{"compound": "Sr2Ca6Ir", "space_group": "Fm-3m", "system": "(111) surface, 19.5 Å film", "method": "optB88-vdW", "remark": "doubtful: it includes the strain energy of another functional's geometry", "surface energy γ [J m⁻²]": 0.5}
{"compound": "Al4InPAs4", "space_group": "Imm2", "system": "Ga incorporated on the Al sublattice (site 2 of 4), 1 in 20", "method": "PBEsol+D3(BJ)", "remark": "doubtful: it includes the strain energy of another functional's geometry", "substitution energy [eV]": 0.2}